We ran HSE06 on a calcium dopant on a silicon site (Ca(Si)) in zinc-blende GeSi and found that its distance from the Ca atom to its nearest neighbour, Ge (charge -2) is 2.77 Å and its displacement of the Ca atom from the lattice site (charge -2) is 1.13 Å.